Relaxed structures from a DFT study of SiHOC(CH3)(CHC(CH3)(O)) adsorbed on Ir(100)

They can include metastable forms and reference structures, such as a clean host or a free molecule. Learned potentials proposed many of the starting structures, and made any amorphous part.

A slab (C5H8Ir80O2Si), relaxed in rev-vdW-DF2 with the first 48 atoms held:
96
Lattice="10.9144 0 0 0 10.9144 0 0 0 25" pbc="T T F"
Ir 0 0 6
Ir 2.729 0 6
Ir 5.457 0 6
Ir 8.186 0 6
Ir 0 2.729 6
Ir 2.729 2.729 6
Ir 5.457 2.729 6
Ir 8.186 2.729 6
Ir 0 5.457 6
Ir 2.729 5.457 6
Ir 5.457 5.457 6
Ir 8.186 5.457 6
Ir 0 8.186 6
Ir 2.729 8.186 6
Ir 5.457 8.186 6
Ir 8.186 8.186 6
Ir 1.364 1.364 7.929
Ir 4.093 1.364 7.929
Ir 6.822 1.364 7.929
Ir 9.55 1.364 7.929
Ir 1.364 4.093 7.929
Ir 4.093 4.093 7.929
Ir 6.822 4.093 7.929
Ir 9.55 4.093 7.929
Ir 1.364 6.822 7.929
Ir 4.093 6.822 7.929
Ir 6.822 6.822 7.929
Ir 9.55 6.822 7.929
Ir 1.364 9.55 7.929
Ir 4.093 9.55 7.929
Ir 6.822 9.55 7.929
Ir 9.55 9.55 7.929
Ir 0 0 9.859
Ir 2.729 0 9.859
Ir 5.457 0 9.859
Ir 8.186 0 9.859
Ir 0 2.729 9.859
Ir 2.729 2.729 9.859
Ir 5.457 2.729 9.859
Ir 8.186 2.729 9.859
Ir 0 5.457 9.859
Ir 2.729 5.457 9.859
Ir 5.457 5.457 9.859
Ir 8.186 5.457 9.859
Ir 0 8.186 9.859
Ir 2.729 8.186 9.859
Ir 5.457 8.186 9.859
Ir 8.186 8.186 9.859
Ir 4.112 1.344 11.845
Ir 1.376 1.378 11.801
Ir 6.804 1.351 11.833
Ir 9.553 1.374 11.802
Ir 1.362 4.098 11.824
Ir 4.083 4.091 11.812
Ir 6.813 4.079 11.802
Ir 9.562 4.098 11.821
Ir 1.366 6.821 11.816
Ir 4.105 6.827 11.831
Ir 6.823 6.823 11.831
Ir 9.545 6.827 11.825
Ir 1.367 9.549 11.803
Ir 4.101 9.547 11.831
Ir 6.819 9.549 11.83
Ir 9.547 9.543 11.817
Ir 0.017 0.013 13.624
Ir 2.699 0.005 13.637
Ir 8.231 0.037 13.617
Ir 0.006 2.722 13.64
Ir 2.727 2.73 13.638
Ir 8.185 2.727 13.632
Ir 5.455 2.75 13.644
Ir 5.447 5.429 13.632
Ir 2.728 5.458 13.645
Ir 0.02 8.208 13.636
Ir 2.712 8.189 13.633
Ir 5.471 0.012 13.731
Ir 8.174 5.43 13.655
Ir 10.902 5.487 13.702
Ir 5.42 8.161 13.73
Ir 8.226 8.223 13.729
Si 9.441 5.873 15.59
O 5.761 10.313 15.639
C 6.766 8.055 15.685
C 5.608 8.966 15.744
C 8.217 8.336 15.84
H 6.518 7.033 15.987
H 8.108 10.49 16.156
O 8.929 7.259 16.404
H 3.55 9.068 16.366
H 9.733 9.756 16.387
C 8.654 9.609 16.528
H 4.325 7.485 16.695
C 4.482 8.571 16.678
H 9.694 4.997 16.772
H 8.451 9.511 17.61
H 4.734 8.918 17.696

A slab (C5H8Ir80O2Si), relaxed in rev-vdW-DF2 with the first 48 atoms held:
96
Lattice="10.9144 0 0 0 10.9144 0 0 0 25" pbc="T T F"
Ir 0 0 6
Ir 2.729 0 6
Ir 5.457 0 6
Ir 8.186 0 6
Ir 0 2.729 6
Ir 2.729 2.729 6
Ir 5.457 2.729 6
Ir 8.186 2.729 6
Ir 0 5.457 6
Ir 2.729 5.457 6
Ir 5.457 5.457 6
Ir 8.186 5.457 6
Ir 0 8.186 6
Ir 2.729 8.186 6
Ir 5.457 8.186 6
Ir 8.186 8.186 6
Ir 1.364 1.364 7.929
Ir 4.093 1.364 7.929
Ir 6.822 1.364 7.929
Ir 9.55 1.364 7.929
Ir 1.364 4.093 7.929
Ir 4.093 4.093 7.929
Ir 6.822 4.093 7.929
Ir 9.55 4.093 7.929
Ir 1.364 6.822 7.929
Ir 4.093 6.822 7.929
Ir 6.822 6.822 7.929
Ir 9.55 6.822 7.929
Ir 1.364 9.55 7.929
Ir 4.093 9.55 7.929
Ir 6.822 9.55 7.929
Ir 9.55 9.55 7.929
Ir 0 0 9.859
Ir 2.729 0 9.859
Ir 5.457 0 9.859
Ir 8.186 0 9.859
Ir 0 2.729 9.859
Ir 2.729 2.729 9.859
Ir 5.457 2.729 9.859
Ir 8.186 2.729 9.859
Ir 0 5.457 9.859
Ir 2.729 5.457 9.859
Ir 5.457 5.457 9.859
Ir 8.186 5.457 9.859
Ir 0 8.186 9.859
Ir 2.729 8.186 9.859
Ir 5.457 8.186 9.859
Ir 8.186 8.186 9.859
Ir 1.365 1.378 11.812
Ir 4.091 1.37 11.801
Ir 6.831 1.362 11.8
Ir 9.549 1.366 11.82
Ir 1.367 4.103 11.829
Ir 4.092 4.107 11.819
Ir 6.815 4.101 11.818
Ir 9.553 4.082 11.809
Ir 1.377 6.816 11.846
Ir 4.091 6.829 11.828
Ir 6.824 6.82 11.817
Ir 9.546 6.811 11.806
Ir 4.082 9.54 11.832
Ir 6.801 9.53 11.842
Ir 1.366 9.55 11.822
Ir 9.541 9.56 11.815
Ir 5.462 0.024 13.631
Ir 8.176 0.006 13.641
Ir 2.737 0.053 13.627
Ir 0.003 2.733 13.643
Ir 2.732 2.736 13.637
Ir 5.463 2.702 13.629
Ir 8.187 2.725 13.636
Ir 8.206 5.448 13.63
Ir 10.901 5.45 13.641
Ir 8.182 8.175 13.637
Ir 10.879 8.179 13.649
Ir 0.007 0.002 13.69
Ir 5.504 5.375 13.675
Ir 2.772 5.464 13.727
Ir 5.459 8.211 13.692
Ir 2.703 8.297 13.775
O 5.043 6.616 15.299
C 3.758 6.145 15.604
Si 0.189 9.498 15.597
C 2.672 7.124 15.699
C 2.757 8.568 15.923
H 1.718 6.688 16.01
H 4.9 8.749 16.308
H 4.503 4.276 16.395
O 1.595 9.138 16.445
H 3.979 10.281 16.357
C 3.948 9.207 16.596
C 3.799 5.072 16.673
H 10.152 9.653 16.734
H 2.804 4.63 16.819
H 4.13 5.527 17.623
H 3.812 9.101 17.686

A slab (C5H8Ir80O2Si), relaxed in rev-vdW-DF2 with the first 48 atoms held:
96
Lattice="10.9144 0 0 0 10.9144 0 0 0 25" pbc="T T F"
Ir 0 0 6
Ir 2.729 0 6
Ir 5.457 0 6
Ir 8.186 0 6
Ir 0 2.729 6
Ir 2.729 2.729 6
Ir 5.457 2.729 6
Ir 8.186 2.729 6
Ir 0 5.457 6
Ir 2.729 5.457 6
Ir 5.457 5.457 6
Ir 8.186 5.457 6
Ir 0 8.186 6
Ir 2.729 8.186 6
Ir 5.457 8.186 6
Ir 8.186 8.186 6
Ir 1.364 1.364 7.929
Ir 4.093 1.364 7.929
Ir 6.822 1.364 7.929
Ir 9.55 1.364 7.929
Ir 1.364 4.093 7.929
Ir 4.093 4.093 7.929
Ir 6.822 4.093 7.929
Ir 9.55 4.093 7.929
Ir 1.364 6.822 7.929
Ir 4.093 6.822 7.929
Ir 6.822 6.822 7.929
Ir 9.55 6.822 7.929
Ir 1.364 9.55 7.929
Ir 4.093 9.55 7.929
Ir 6.822 9.55 7.929
Ir 9.55 9.55 7.929
Ir 0 0 9.859
Ir 2.729 0 9.859
Ir 5.457 0 9.859
Ir 8.186 0 9.859
Ir 0 2.729 9.859
Ir 2.729 2.729 9.859
Ir 5.457 2.729 9.859
Ir 8.186 2.729 9.859
Ir 0 5.457 9.859
Ir 2.729 5.457 9.859
Ir 5.457 5.457 9.859
Ir 8.186 5.457 9.859
Ir 0 8.186 9.859
Ir 2.729 8.186 9.859
Ir 5.457 8.186 9.859
Ir 8.186 8.186 9.859
Ir 6.846 1.348 11.792
Ir 1.354 1.368 11.809
Ir 4.09 1.359 11.808
Ir 9.556 1.366 11.816
Ir 1.36 4.106 11.827
Ir 4.088 4.1 11.837
Ir 6.822 4.107 11.828
Ir 9.547 4.089 11.816
Ir 1.376 6.83 11.838
Ir 4.103 6.825 11.836
Ir 6.81 6.819 11.836
Ir 9.548 6.816 11.804
Ir 1.365 9.549 11.822
Ir 6.807 9.534 11.828
Ir 4.091 9.552 11.839
Ir 9.547 9.556 11.804
Ir 2.711 0.029 13.632
Ir 5.473 0.01 13.626
Ir 8.192 -0.001 13.637
Ir 10.909 0.003 13.639
Ir 0 2.731 13.642
Ir 5.482 2.694 13.626
Ir 8.194 2.723 13.633
Ir 8.198 5.452 13.648
Ir 10.887 5.455 13.643
Ir 8.206 8.185 13.634
Ir 10.872 8.188 13.633
Ir 2.733 2.723 13.687
Ir 5.445 5.425 13.74
Ir 2.729 5.476 13.686
Ir 2.616 8.218 13.733
Ir 5.561 8.177 13.709
O 4.106 8.319 15.285
Si 4.179 2.739 15.58
C 3.369 5.989 15.666
C 3.157 7.451 15.72
C 4.759 5.41 15.834
H 2.647 5.48 16.323
O 4.605 4.123 16.403
H 5.921 7.183 16.404
H 4.077 1.752 16.692
H 6.706 5.618 16.73
C 5.745 6.151 16.727
H 2.105 9.075 16.672
H 1.316 7.474 16.828
C 2.28 8.002 16.814
H 5.349 6.151 17.759
H 2.778 7.841 17.787

A slab (C5H8Ir80O2Si), relaxed in rev-vdW-DF2 with the first 48 atoms held:
96
Lattice="10.9144 0 0 0 10.9144 0 0 0 25" pbc="T T F"
Ir 0 0 6
Ir 2.729 0 6
Ir 5.457 0 6
Ir 8.186 0 6
Ir 0 2.729 6
Ir 2.729 2.729 6
Ir 5.457 2.729 6
Ir 8.186 2.729 6
Ir 0 5.457 6
Ir 2.729 5.457 6
Ir 5.457 5.457 6
Ir 8.186 5.457 6
Ir 0 8.186 6
Ir 2.729 8.186 6
Ir 5.457 8.186 6
Ir 8.186 8.186 6
Ir 1.364 1.364 7.929
Ir 4.093 1.364 7.929
Ir 6.822 1.364 7.929
Ir 9.55 1.364 7.929
Ir 1.364 4.093 7.929
Ir 4.093 4.093 7.929
Ir 6.822 4.093 7.929
Ir 9.55 4.093 7.929
Ir 1.364 6.822 7.929
Ir 4.093 6.822 7.929
Ir 6.822 6.822 7.929
Ir 9.55 6.822 7.929
Ir 1.364 9.55 7.929
Ir 4.093 9.55 7.929
Ir 6.822 9.55 7.929
Ir 9.55 9.55 7.929
Ir 0 0 9.859
Ir 2.729 0 9.859
Ir 5.457 0 9.859
Ir 8.186 0 9.859
Ir 0 2.729 9.859
Ir 2.729 2.729 9.859
Ir 5.457 2.729 9.859
Ir 8.186 2.729 9.859
Ir 0 5.457 9.859
Ir 2.729 5.457 9.859
Ir 5.457 5.457 9.859
Ir 8.186 5.457 9.859
Ir 0 8.186 9.859
Ir 2.729 8.186 9.859
Ir 5.457 8.186 9.859
Ir 8.186 8.186 9.859
Ir 1.351 1.366 11.809
Ir 4.087 1.36 11.809
Ir 6.842 1.35 11.798
Ir 9.555 1.37 11.816
Ir 1.359 4.103 11.83
Ir 4.085 4.098 11.834
Ir 6.821 4.109 11.833
Ir 9.551 4.09 11.819
Ir 1.361 6.816 11.824
Ir 4.102 6.817 11.823
Ir 9.544 6.819 11.809
Ir 6.809 9.533 11.835
Ir 1.356 9.553 11.817
Ir 4.089 9.554 11.822
Ir 9.547 9.555 11.807
Ir 6.806 6.83 11.858
Ir 0 -0.001 13.637
Ir 2.717 0.004 13.636
Ir 5.467 0.02 13.628
Ir 8.193 0.001 13.637
Ir 0 2.729 13.644
Ir 5.472 2.7 13.64
Ir 8.191 2.724 13.637
Ir 8.2 5.457 13.649
Ir 10.896 5.46 13.644
Ir 8.215 8.191 13.643
Ir 10.903 8.188 13.636
Ir 2.72 2.718 13.676
Ir 5.444 5.409 13.732
Ir 2.743 5.497 13.697
Ir 2.715 8.181 13.666
Ir 5.481 8.212 13.708
Si 4.124 2.756 15.581
C 3.48 6.187 15.636
C 3.517 7.702 15.642
O 4.775 8.244 15.579
C 4.767 5.418 15.845
H 2.676 5.81 16.289
O 4.436 4.16 16.401
H 6.334 6.882 16.366
H 2.653 9.452 16.572
H 4.01 1.768 16.689
C 5.893 5.951 16.725
H 1.645 7.979 16.704
C 2.674 8.364 16.718
H 6.668 5.174 16.789
H 5.491 6.113 17.742
H 3.124 8.148 17.704

A slab (C5H8Ir80O2Si), relaxed in rev-vdW-DF2 with the first 48 atoms held:
96
Lattice="10.9144 0 0 0 10.9144 0 0 0 25" pbc="T T F"
Ir 0 0 6
Ir 2.729 0 6
Ir 5.457 0 6
Ir 8.186 0 6
Ir 0 2.729 6
Ir 2.729 2.729 6
Ir 5.457 2.729 6
Ir 8.186 2.729 6
Ir 0 5.457 6
Ir 2.729 5.457 6
Ir 5.457 5.457 6
Ir 8.186 5.457 6
Ir 0 8.186 6
Ir 2.729 8.186 6
Ir 5.457 8.186 6
Ir 8.186 8.186 6
Ir 1.364 1.364 7.929
Ir 4.093 1.364 7.929
Ir 6.822 1.364 7.929
Ir 9.55 1.364 7.929
Ir 1.364 4.093 7.929
Ir 4.093 4.093 7.929
Ir 6.822 4.093 7.929
Ir 9.55 4.093 7.929
Ir 1.364 6.822 7.929
Ir 4.093 6.822 7.929
Ir 6.822 6.822 7.929
Ir 9.55 6.822 7.929
Ir 1.364 9.55 7.929
Ir 4.093 9.55 7.929
Ir 6.822 9.55 7.929
Ir 9.55 9.55 7.929
Ir 0 0 9.859
Ir 2.729 0 9.859
Ir 5.457 0 9.859
Ir 8.186 0 9.859
Ir 0 2.729 9.859
Ir 2.729 2.729 9.859
Ir 5.457 2.729 9.859
Ir 8.186 2.729 9.859
Ir 0 5.457 9.859
Ir 2.729 5.457 9.859
Ir 5.457 5.457 9.859
Ir 8.186 5.457 9.859
Ir 0 8.186 9.859
Ir 2.729 8.186 9.859
Ir 5.457 8.186 9.859
Ir 8.186 8.186 9.859
Ir 1.367 1.359 11.814
Ir 4.082 1.363 11.829
Ir 6.827 1.362 11.803
Ir 9.552 1.368 11.809
Ir 1.363 4.093 11.812
Ir 4.091 4.09 11.806
Ir 6.827 4.095 11.799
Ir 9.541 4.106 11.794
Ir 1.382 6.841 11.837
Ir 4.091 6.819 11.836
Ir 6.806 6.838 11.834
Ir 9.553 6.825 11.81
Ir 4.099 9.536 11.829
Ir 6.816 9.534 11.834
Ir 9.546 9.548 11.807
Ir 1.365 9.561 11.84
Ir 5.507 0.035 13.623
Ir 8.205 0.005 13.634
Ir 5.458 2.738 13.628
Ir 8.175 2.734 13.627
Ir 10.891 2.753 13.628
Ir 2.724 5.417 13.636
Ir 5.467 5.414 13.626
Ir 8.19 5.455 13.632
Ir 10.908 5.465 13.63
Ir 8.214 8.187 13.642
Ir 10.894 8.191 13.638
Ir 0.009 0.035 13.694
Ir 2.694 2.707 13.704
Ir 5.489 8.172 13.721
Ir 2.793 10.899 13.723
Ir 2.695 8.127 13.773
Si 1.229 1.444 15.37
O 4.96 8.178 15.66
C 3.622 8.016 15.799
C 2.724 9.155 15.785
C 3.091 10.593 15.817
H 5.29 10.504 15.916
H 3.709 5.899 16.208
H 1.728 8.967 16.2
C 4.426 0.076 16.413
O 2.087 0.454 16.446
H 4.536 1.167 16.375
H 0.492 2.207 16.44
C 3.245 6.809 16.627
H 2.158 6.67 16.682
H 4.457 10.668 17.471
H 3.646 6.951 17.646
